First-principles data

Formula, System, Theory, Remark, "E_B(Cl 2p3/2) − E_B(Cl 2p3/2, Cl bonded to Si in SiCl4 gas) [eV]"
clean monoclinic HfO2(-111) surface, "Cl atom (bonded to 2 Hf of the surface) of the adsorbed product of the step SiCl4 → SiCl3* + Cl*, surface coverage 0.76 nm⁻²", PBEsol ΔSCF on r2SCAN+rVV10 geometries, not checked against measurements; the product may have lower forms, -3.23